## Cd6SeSTe4 (space group Cm, monoclinic)
LAK results
remark: doubtful: it includes the strain energy of another functional's geometry
mixing energy relative to Cd3STe2 and Cd3SeTe2 in the Cm structure: 0.133 meV/atom